{"formula": "CuZr2N3(10-14) surface", "sg": "#166", "xc": "r²SCAN", "ionization potential (IP) [eV]": 4.24}
{"formula": "BaCI(0001) surface", "sg": "#164", "xc": "r²SCAN", "ionization potential (IP) [eV]": 7.28}
{"formula": "A-site-ordered perovskite BiCu3Fe4O12(100) surface", "xc": "r²SCAN+U", "ionization potential (IP) [eV]": 5.93}
{"formula": "bismuth uranate (Bi2UO6)", "sg": "#71", "case": "(011)-oriented surface", "xc": "r²SCAN", "ionization potential (IP) [eV]": 5.32}
{"formula": "Lu3CuO6(1-10) surface", "sg": "#2", "xc": "r²SCAN+U", "ionization potential (IP) [eV]": 6.26}
{"formula": "chalcopyrite silver indium sulfide(110) surface", "sg": "#122", "xc": "r²SCAN+rVV10", "ionization potential (IP) [eV]": 6.10}
{"formula": "Na3VH6(101) surface", "sg": "#14", "xc": "r²SCAN+rVV10", "ionization potential (IP) [eV]": 3.54}
{"formula": "FrK2As(0001) surface", "sg": "#164", "xc": "r²SCAN", "ionization potential (IP) [eV]": 1.73}
{"formula": "LiScTe2", "sg": "P-3m1", "case": "(0001) surface", "xc": "r²SCAN+rVV10", "ionization potential (IP) [eV]": 3.35}
{"formula": "Ca2SnS4(100) surface", "sg": "#11", "xc": "r²SCAN+rVV10", "ionization potential (IP) [eV]": 6.42}
{"formula": "RbLi(NO3)2(100) surface", "sg": "#113", "xc": "r²SCAN", "ionization potential (IP) [eV]": 6.37}
{"formula": "Al4Si4C7(0001) surface", "sg": "#166", "xc": "r²SCAN", "ionization potential (IP) [eV]": 3.45}
{"formula": "Fe2GeO5(010) surface", "sg": "#2", "xc": "r²SCAN", "ionization potential (IP) [eV]": 6.49}
{"formula": "Mg2NbN3(100) surface", "sg": "#36", "xc": "r²SCAN", "ionization potential (IP) [eV]": 4.87}
{"formula": "AgZnGaSe3", "sg": "Cm", "case": "(010) surface", "xc": "r²SCAN+rVV10", "ionization potential (IP) [eV]": 5.85}
{"formula": "Li2S", "sg": "P-3m1", "case": "(0001) surface", "xc": "r²SCAN", "ionization potential (IP) [eV]": 4.38}